First-principles data

We ran RPBE on r2SCAN+rVV10 geometries on one Sc atom on free-standing monolayer h-BN with a 21.8° tilt boundary of pentagons and heptagons, with B-B bonds (remark: not checked against measurements; assumes that the spin changes freely) and found that its through-layer migration barrier for an atom landing on the upper face, relative to its landing site is 2.61 eV and its bottom-to-top penetration barrier (E_b) from the as-landed adsorbed state is 3.03 eV. When the reaction [C4H9S]* + HfCp(NMe2)3 → NMe2* + [C4H9S]Hf(C5H5)(NMe2)2 (HfCp(NMe2)3 = (cyclopentadienyl)tris(dimethylamido)hafnium) at a full inhibitor layer of butanethiol (bound by BuSH + OH* → C4H9S* + H2O; 3.3 per nm²), less one molecule per cell, on non-crystalline HfO2 with 6.7 surface OH groups per square nanometer (in-plane cell area 1.19 nm²) is calculated with r2SCAN+rVV10 (remark: not checked against measurements; in the adsorbed product the ligand only bridges to the surface; one patch of a glass that a learned potential made), the energy of the adsorbed products relative to the separated reactants is -0.34 eV. When a top Hf atom (originally bonded to already come out onto the surface, 6.3 Å from its site, and has 6 F) carrying 2 H (the surface has 2 F fewer) on fluorinated m-HfO2(-111) with 18.3 F/nm² (surface: rebuilt, cell area: 1.31 nm²) is calculated with r2SCAN+rVV10 (remark: the surface has many rebuilt forms, and lower ones may exist; the surface is metastable, as it has a lower form), the Bader charge of the Hf atom is 2.77 e, the Σq_Bader over the ligands is -1.15 e, the outward movement of the Hf atom is -1.36 angstrom, the smallest bond length linking the hafnium atom to the surface is 2.05 angstrom and the N_b(Hf–surface), remaining is 3. When the carbon-carbon pair (C_i–C_i) in 4H-silicon carbide (4H polytype, charge +1, spin 1/2, about Cs symmetry, nucleus: Si with 4 C at 1.86 to 1.89 Å, 2.8 Å from the atom with the most spin) is calculated with HSE06, the Voronoi spin population of the atom is 0.021 electrons, the s-orbital spin population in the atom's PAW sphere is 0.004 electrons, the PAW-sphere p spin population of the atom is 0.012 electrons and the d-projected spin magnetization within the atom's PAW sphere is 0.002 electrons. When fluorine incorporated in place of oxygen in a low-density amorphous InGaZnO4 network (mass density 5.24 g/cm³) (O site with d(O–Ga) = 1.83 Å, d(O–Zn) = 1.98 Å, d(O–In) = 2.05 Å in the defect-free cell) is calculated with HSE06 (relaxed in HSE06) (remark: a learned potential made the glass; not checked against measurements; one site in one model), the energy change on filling the oxygen vacancy from ½F2 (charge 0 before and +1 after, Fermi level at the conduction band edge, negative if favourable) is -3.61 eV. When the reaction Ni(tmeda)Cl2* + H* → Ni(tmeda)Cl* + HCl* on Ni/Si-terminated NiSi(111) (tmeda: tetramethylethylenediamine) is calculated with RPBE//rev-vdW-DF2 (remark: only an estimate, as no saddle converged; further bonds break past the saddle), the activation barrier with respect to the separately adsorbed reactants is 1.41 eV. We ran optB88-vdW//r2SCAN+rVV10 on the reaction [C4H9S]* + MoCl5 → Cl* + [C4H9S]MoCl4 at a full inhibitor layer of butanethiol (bound by BuSH + OH* → C4H9S* + H2O; 4.1 per nm²), less one molecule per cell, on a-MoO3 with 4.1 OH/nm² (Mo native oxide model) (in-plane cell area 1.46 nm²) (remark: not checked against measurements; one patch of a glass that a learned potential made) and found that its energy of the transition state with respect to the separated reactants is -0.43 eV and its transition-state energy relative to the adsorbed state is 0.68 eV. When a rutile-type TiO2–SiO2 superlattice with (110) interfaces (1 and 3 cation planes in turn, stress-free, space group Pmc21, the ideal rutile cell's axes a ≤ b) is calculated with LDA (remark: not checked against measurements), the lattice parameter a is 4.284 angstrom, the unit-cell edge length b is 4.284 angstrom, the cell parameter along the c axis is 2.728 angstrom and the V/f.u. is 25.04 Å3. When the reaction CHNH2* → CNH2* + H* on Ni-terminated δ-Ni2Si(100) (axes b < a < c) is calculated with rev-vdW-DF2 (remark: not checked against measurements), the ΔE_rxn (species adsorbed separately) is 0.37 eV. We ran HSE06 on r2SCAN geometries on 3C-SiC:Ge (F-43m, 1.56% of C sites, [Ge] = 7.6×10²⁰ cm⁻³) (periodic dopants in the neutral charge state, lattice vectors of the r2SCAN-relaxed undoped host, spin-orbit effects omitted) (remark: not checked against measurements) and found that its Ω_cell × rms electron–dopant matrix element M_kk′ for k and k′ 1.44 Å⁻¹ apart at 0.00 eV from the band edge is 59 eV Å³. When the transition state for gas-phase oxidative addition of SiH2Cl2 to Mo(CO)5 to give Mo(SiH2Cl)Cl(CO)5 (on the singlet surface) is calculated with ωB97X-D3(BJ), the interatomic distance R(Si-Cl) of the cleaving bond is 2.19 angstrom, the Mayer bond order (MBO) of the Si–Cl bond being broken is 0.82, the d(Mo–Si) of the forming bond is 2.93 angstrom, the forming-bond Mo-Si Mayer BO is 0.31, the d(Mo–Cl) of the forming bond is 2.55 angstrom and the forming-bond Mo-Cl Mayer BO is 0.46. When an In atom (neighbours O at 2.01, 2.07, 2.10, 2.24 and 2.35 Å; nearest metal Zn at 2.99 Å) in indium zinc oxide (amorphous, 1 In per 1 Zn) (sample 2, generated by quenching, no defect introduced) is calculated with r2SCAN ΔSCF (remark: not checked against measurements; a learned potential made the glass), the ΔE_B(In 3d) with respect to the pristine-film In average is 0.05 eV. We ran r2SCAN on oxygen vacancy with 2 incorporated hydrogen atoms near the interface of amorphous HfO2 on amorphous InGaZn4O7 (5.4 Å deep in a-HfO2, measured from interface 1) (remark: one site in one model; the defect moves or rebonds away from this site; a lower structure may be missing; the passivant doesn't stay bonded at the defect; not checked against measurements) and found that its dissociation energy into 2 separate interstitial H atoms 4.7 Å into amorphous HfO2 (positive if bound), Fermi level at the valence band maximum of amorphous InGaZn4O7 is -1.84 eV, its interstitial-H binding energy (positive if bound) relative to 2 separate H_i 4.7 Å into amorphous HfO2, Fermi energy at the a-InGaZn4O7 gap center is -1.84 eV and its binding energy relative to 2 separated H interstitials 4.7 Å deep in amorphous HfO2 (positive for binding), with the Fermi level at the a-InGaZn4O7 CBM is -1.84 eV. We ran PBE0-D3(BJ)/SMD//B3LYP-D4 on the aqueous cleavage of the Si-N bond of Si(NH2)3-N(CH3)SiH3 (a cluster model of SiCN) by water (helped by H3PO4) (3 further explicit waters, etchant at 1 mol/L, associative path) (remark: this method missed its lab check; no saddle was found, so a constrained structure stands in for it) and found that its activation free energy from the separated reactants to the first transition state (Si–O bond formation) at 25 °C is -3.7 kJ mol⁻¹ and its Gibbs energy of the ninth transition state relative to the separated reactants (Si-N breaks, 25 °C) is -31.4 kJ/mol. We ran r2SCAN on V_O with 2 N substituting for 2 adjacent O, near the amorphous HfO2/amorphous In3GaZn2O8 interface (0.5 Å deep in a-In3GaZn2O8, measured from interface 1) (remark: one site in one model; shallow levels aren't counted; the defect moves or rebonds away from this site; a nearby site is lower; a lower state of another sort isn't counted; includes a wider rearrangement of the stack) and found that its lowest-formation-energy charge state with the Fermi level at the valence band edge of amorphous In3GaZn2O8 is 4 e and its q(E_F = E_CBM), a-In3GaZn2O8 is 0.00 e. When gaseous Ca(allyl) (name: (allyl)calcium) is calculated with PBE0-D3(BJ)//ωB97X-D3(BJ) (remark: not checked against measurements), the IP_vert is 5.33 eV, the adiabatic ionisation potential (AIP) is 5.26 eV, the electron affinity at the fixed neutral geometry is 0.68 eV, the electron affinity (adiabatic) is 0.76 eV and the anion vertical detachment energy is 0.79 eV.